First-principles data

1. zinc-blende aluminium arsenide, defect pair of beryllium incorporated on the aluminum sublattice and interstitial hydrogen, charge 0, atom: Be with 3 As at 2.23 Å, part of the defect: r2SCAN ΔSCF (remark: such values missed their lab check, which had only other elements; one k-point can split like atoms by about 0.3 eV; functionals differ on Be's initial-state shifts; less sure, as charge may have moved towards the hole) final-state component of the Be 1s CLS (vs. Be_Al with q = -1) 0.20 eV